compound & case & functional & remark & result \\
\hline
rock salt MgO & Sc_Mg–V_O, in its lowest form at each charge & DD-r2SCAN & not checked against measurements & defect relaxation volume for q = 0 7.7 Å³ \\
pristine (-111) facet of m-HfO2 & one impact of a neutral 25 eV N atom, incident along the normal, on a line that passes 0.80 Å from O 1.2 Å below the top and 1.59 Å from Hf 1.2 Å below the top, slab at 0 K & DFT (r2SCAN) & not checked against measurements; one trajectory, not a mean & net reaction energy of the N impact, relaxed slab with N and all ejecta at rest, against the untouched slab and free projectile -1.62 eV \\
first transition state in the aqueous oxidation of the Si-Si bond of SiH(SiH3)F-SiH3 (a cluster model of silicon) by peracetic acid with HF & 3 further explicit waters, etchant at 1 mol/L, its parts already together, multistep oxidation; at this point: Si-O forms and H transfer & ωB97M-V/SMD//B3LYP-D4 & - & Wiberg bond index of the Si–Si bond to the leaving group 0.97; IAO atomic charge at the Si centre 0.72 e; IAO-derived partial atomic charge on the Si being displaced 0.36 e; Si-O WBO (bond being formed) 0.24 \\
amorphous-phase LaAlO3 & one H2 molecule, at one cell's bottleneck, in a ring of 2 Al, 2 La and 4 O atoms, centred 1.13 Å from the nearest atom of the undisturbed glass, closest contact H to O 1.87 Å & PBE0-D3(BJ) on r2SCAN+rVV10 geometries & not checked against measurements; a learned potential made the glass; bonds of the glass change; for the intact gas, which may also react with the glass; a lower site may be missing & migration energy E_m (deepest site to the peak of the lowest-barrier path across the glass) 1.23 eV \\
the third transition state in the aqueous cleavage of the Zr-O bond of Zr(OH)F2-OZr(OH)3 (a cluster model of ZrO2) by HF with H3O⁺ & 3 further explicit waters, etchant at 1 mol/L, its parts already together, a path on which the metal first binds the new group; at this point: Zr-O breaks & B3LYP-D4/C-PCM & - & r(Zr–O_leaving) 2.998 angstrom; magnitude of the imaginary frequency ν‡ 97 cm⁻¹ \\
clean (10-10) surface of GaN & I atom (bonded to Si, and to Ga of the surface; one of 2 alike) of intact adsorbed SiH2I2, coverage 1.01 per nm² & r2SCAN+rVV10 & at best metastable, as a reacted form is lower & I–Si bond length 2.46 angstrom; adsorbate–substrate bond distance d(I–Ga) 3.00 angstrom; z coordinate relative to the highest non-hydrogen atom of the slab without adsorbate 2.6 angstrom \\
gas-phase reaction Ir(C5Me5)(CO)2 → Ir(C5Me5)(CO) + CO & - & a collision-limit estimate on CCSD(T)//PBE0-D3(BJ) & not checked against measurements; a ground state's spin is unsure & maximum possible log10 k∞ at 400 °C, k∞ in s⁻¹ -2.5 \\
gaseous RhO & name: rhodium monoxide & CCSD(T)//ωB97X-D3(BJ) & spin-contaminated & adiabatic electron affinity (AEA) 1.56 eV \\
clean (-111) facet of m-ZrO2 & ligand transfer O* + TiF4 → O-TiF3* + F*, which hands F to a top Zr atom (originally bonded to 6 O), 1.33 nm² cell & RPBE//r2SCAN+rVV10 & not checked against measurements & E_ads before reaction (negative = bound) -0.86 eV; reaction energy from the separated reactants to the product -0.92 eV \\
rhombohedral BaTiO3 & point defect W_i & hybrid DFT (HSE06) & a lower state may be missing; spin-orbit coupling matters here, and is left out; less sure for a partly filled d or f shell; an unsure finite-size correction; the host's gap is unsure; the guest may have taken a host atom's site; this method missed its lab check & (+6/+5) defect level above the top of the valence band 2.22 eV; (+6/+5) defect level below the bottom of the conduction band 1.94 eV \\
rutile TiO2 & point defect Fe_Ti, net spin 4 μB at charge 0 and 5 μB at charge -1 & DFT (r2SCAN) & depends on the cell's size & configuration-coordinate difference ΔQ between the q = 0 and q = -1 equilibrium geometries 1.95 amu^½ Å; maximum displacement of any atom between the q = 0 and q = -1 geometries 0.13 angstrom \\
Ga_Al substitutional defect near the Al2O3/Al0.25Ga0.75N(0001) interface & 1.7 Å into the amorphous Al2O3 from interface 1, the Ga face, (0001), of Al0.25Ga0.75N against Al2O3, at a site bonded to 5 O & HISS & one site in one model; a metastable level in HSE06; the same calculation in HSE06 missed its lab check & defect transition level (-1/-2) above E_V of Al0.25Ga0.75N 4.22 eV \\